Simulation summary

monoclinic Tl4SnS3 (space group P21/c, no. 14)
functional: G0W0 from r2SCAN (with r2SCAN's spin-orbit coupling added)
calculated lowest direct G₀W₀ quasiparticle gap including SOC: 1.27 eV
calculated Eg,dir − Eg (G0W0+SOC): 0.10 eV

orthorhombic OsSbTe (space group Pbca, no. 61)
functional: G0W0 from r2SCAN (with r2SCAN's spin-orbit coupling added)
calculated lowest direct G₀W₀ quasiparticle gap including SOC: 0.79 eV
calculated Eg,dir − Eg (G0W0+SOC): 0.00 eV

monoclinic dilithium metasilicate (space group C2/m, no. 12)
functional: G0W0 from r2SCAN
calculated lowest direct G₀W₀ quasiparticle gap including SOC: 10.91 eV
calculated Eg,dir − Eg (G0W0+SOC): 0.32 eV

orthorhombic bismuth trioxide (space group Ama2, no. 40)
functional: G0W0 from r2SCAN (with r2SCAN's spin-orbit coupling added)
calculated lowest direct G₀W₀ quasiparticle gap including SOC: 4.14 eV
calculated Eg,dir − Eg (G0W0+SOC): 0.02 eV

Zn3(BO3)2 (space group R-3c)
functional: G0W0 from r2SCAN (with r2SCAN's spin-orbit coupling added)
calculated lowest direct G₀W₀ quasiparticle gap including SOC: 4.88 eV
calculated Eg,dir − Eg (G0W0+SOC): 0.00 eV

monoclinic vanadia (space group C2/m, no. 12)
functional: G0W0 from r2SCAN
calculated lowest direct G₀W₀ quasiparticle gap including SOC: 3.29 eV
calculated Eg,dir − Eg (G0W0+SOC): 0.14 eV

cubic Mg3Sc2Si3O12 (space group Ia-3d, no. 230)
functional: G0W0 from r2SCAN
calculated lowest direct G₀W₀ quasiparticle gap including SOC: 7.73 eV
calculated Eg,dir − Eg (G0W0+SOC): 0.00 eV

orthorhombic TlTaS3 (space group Pnma, no. 62)
functional: G0W0 from r2SCAN (with r2SCAN's spin-orbit coupling added)
calculated lowest direct G₀W₀ quasiparticle gap including SOC: 1.15 eV
calculated Eg,dir − Eg (G0W0+SOC): 0.03 eV

monoclinic RbBi2VO6 (space group Cc, no. 9)
functional: G0W0 from r2SCAN (with r2SCAN's spin-orbit coupling added)
calculated lowest direct G₀W₀ quasiparticle gap including SOC: 4.55 eV
calculated Eg,dir − Eg (G0W0+SOC): 0.03 eV

orthorhombic ZrSnS3 (space group Pnma, no. 62)
functional: G0W0 from r2SCAN (with r2SCAN's spin-orbit coupling added)
calculated lowest direct G₀W₀ quasiparticle gap including SOC: 1.99 eV
calculated Eg,dir − Eg (G0W0+SOC): 0.00 eV

orthorhombic Hg2CdSeS2 (space group Cmc21, no. 36)
functional: G0W0 from r2SCAN (with r2SCAN's spin-orbit coupling added)
calculated lowest direct G₀W₀ quasiparticle gap including SOC: 0.68 eV
calculated Eg,dir − Eg (G0W0+SOC): 0.00 eV

MgAl2SiN4 (space group Pc)
functional: G0W0 from r2SCAN
calculated lowest direct G₀W₀ quasiparticle gap including SOC: 6.25 eV
calculated Eg,dir − Eg (G0W0+SOC): 0.05 eV

monoclinic SbBr3Cl4 (space group C2/m, no. 12)
functional: G0W0 from r2SCAN (with r2SCAN's spin-orbit coupling added)
calculated lowest direct G₀W₀ quasiparticle gap including SOC: 3.06 eV
calculated Eg,dir − Eg (G0W0+SOC): 0.11 eV

orthorhombic Ge2TeS (space group Pmc21, no. 26)
functional: G0W0 from r2SCAN (with r2SCAN's spin-orbit coupling added)
calculated lowest direct G₀W₀ quasiparticle gap including SOC: 1.13 eV
calculated Eg,dir − Eg (G0W0+SOC): 0.00 eV

AcInSe2 (space group I41/amd)
functional: G0W0 from r2SCAN (with r2SCAN's spin-orbit coupling added)
calculated lowest direct G₀W₀ quasiparticle gap including SOC: 1.67 eV
calculated Eg,dir − Eg (G0W0+SOC): 0.54 eV

orthorhombic Zn2TeSe (space group Pna21, no. 33)
functional: G0W0 from r2SCAN (with r2SCAN's spin-orbit coupling added)
calculated lowest direct G₀W₀ quasiparticle gap including SOC: 2.45 eV
calculated Eg,dir − Eg (G0W0+SOC): 0.00 eV

orthorhombic FrCsPtSb2 (space group Cmcm, no. 63)
functional: G0W0 from r2SCAN (with r2SCAN's spin-orbit coupling added)
calculated lowest direct G₀W₀ quasiparticle gap including SOC: 1.56 eV
calculated Eg,dir − Eg (G0W0+SOC): 0.16 eV

monoclinic InAl3N4 (space group Cm, no. 8)
functional: G0W0 from r2SCAN (with r2SCAN's spin-orbit coupling added)
calculated lowest direct G₀W₀ quasiparticle gap including SOC: 3.95 eV
calculated Eg,dir − Eg (G0W0+SOC): 0.00 eV

hexagonal trifluoroborane (space group P63/m, no. 176)
functional: G0W0 from r2SCAN
calculated lowest direct G₀W₀ quasiparticle gap including SOC: 14.75 eV
calculated Eg,dir − Eg (G0W0+SOC): 0.45 eV

BaHgSnTe4 (space group I222)
functional: G0W0 from r2SCAN (with r2SCAN's spin-orbit coupling added)
calculated lowest direct G₀W₀ quasiparticle gap including SOC: 1.19 eV
calculated Eg,dir − Eg (G0W0+SOC): 0.47 eV

monoclinic GaAl3N4 (space group Pm, no. 6)
functional: G0W0 from r2SCAN (with r2SCAN's spin-orbit coupling added)
calculated lowest direct G₀W₀ quasiparticle gap including SOC: 5.56 eV
calculated Eg,dir − Eg (G0W0+SOC): 0.00 eV

Cd5Te4Se (space group P3m1)
functional: G0W0 from r2SCAN (with r2SCAN's spin-orbit coupling added)
calculated lowest direct G₀W₀ quasiparticle gap including SOC: 1.10 eV
calculated Eg,dir − Eg (G0W0+SOC): 0.00 eV

triclinic SbI5Cl4 (space group P1, no. 1)
functional: G0W0 from r2SCAN (with r2SCAN's spin-orbit coupling added)
calculated lowest direct G₀W₀ quasiparticle gap including SOC: 2.31 eV
calculated Eg,dir − Eg (G0W0+SOC): 0.06 eV

HfSnSe3 (space group Pnma)
functional: G0W0 from r2SCAN (with r2SCAN's spin-orbit coupling added)
calculated lowest direct G₀W₀ quasiparticle gap including SOC: 1.81 eV
calculated Eg,dir − Eg (G0W0+SOC): 0.00 eV

monoclinic BiAlO3 (space group Cc, no. 9)
functional: G0W0 from r2SCAN (with r2SCAN's spin-orbit coupling added)
calculated lowest direct G₀W₀ quasiparticle gap including SOC: 4.59 eV
calculated Eg,dir − Eg (G0W0+SOC): 0.15 eV

Bi2ZnTiO6 (space group R3)
functional: G0W0 from r2SCAN (with r2SCAN's spin-orbit coupling added)
calculated lowest direct G₀W₀ quasiparticle gap including SOC: 4.07 eV
calculated Eg,dir − Eg (G0W0+SOC): 0.16 eV

hexagonal AcAs (space group P63/mmc, no. 194)
functional: G0W0 from r2SCAN (with r2SCAN's spin-orbit coupling added)
calculated lowest direct G₀W₀ quasiparticle gap including SOC: 0.56 eV
calculated Eg,dir − Eg (G0W0+SOC): 0.00 eV

cubic Sc3Ga5O12 (space group Ia-3d, no. 230)
functional: G0W0 from r2SCAN (with r2SCAN's spin-orbit coupling added)
calculated lowest direct G₀W₀ quasiparticle gap including SOC: 6.28 eV
calculated Eg,dir − Eg (G0W0+SOC): 0.00 eV

monoclinic bismuth triselenide (space group C2/m, no. 12)
functional: G0W0 from r2SCAN (with r2SCAN's spin-orbit coupling added)
calculated lowest direct G₀W₀ quasiparticle gap including SOC: 0.78 eV
calculated Eg,dir − Eg (G0W0+SOC): 0.04 eV

monoclinic AgAuIn3AsTe4 (space group C2, no. 5)
functional: G0W0 from r2SCAN (with r2SCAN's spin-orbit coupling added)
calculated lowest direct G₀W₀ quasiparticle gap including SOC: 0.92 eV
calculated Eg,dir − Eg (G0W0+SOC): 0.00 eV

monoclinic Ga2TeSe (space group Cm, no. 8)
functional: G0W0 from r2SCAN (with r2SCAN's spin-orbit coupling added)
calculated lowest direct G₀W₀ quasiparticle gap including SOC: 1.52 eV
calculated Eg,dir − Eg (G0W0+SOC): 0.00 eV

BiTaO5 (space group Cc)
functional: G0W0 from r2SCAN (with r2SCAN's spin-orbit coupling added)
calculated lowest direct G₀W₀ quasiparticle gap including SOC: 2.21 eV
calculated Eg,dir − Eg (G0W0+SOC): 0.00 eV